Calculated properties

| formula | space group | system | functional | remark | effective energy of formation of the defect at low temperature, stoichiometric crystal [eV] |
|---|---|---|---|---|---|
| yttrium monosilicide (YSi) | Cmcm | Si substituting for Y in an off-center position | RPBE + dilute-defect thermodynamics | not checked against measurements | 2.58 |
| Ru$_{2}$Si | Pnma | point defect Ru$_{Si}$ | r2SCAN + dilute-defect thermodynamics | not checked against measurements | 1.04 |